When the intermetallic WAl5 (10-11) surface (No. 182) (outer planes as cut: Al/W/Al/Al at depths of 0.0/0.3/0.6/1.0 Å) is calculated with rev-vdW-DF2 (remark: not checked against measurements), the E_vac − EF is 4.22 eV.